cubic molybdenum (space group Im-3m), randomly placed V atoms on Mo sites, 6.0 per 100 lattice sites
functional: r²SCAN on PBEsol geometries
approximate percentage of the projected density of states at E_F on Mo atoms: 93 %
approximate percentage of the projected density of states at E_F on V atoms: 7 %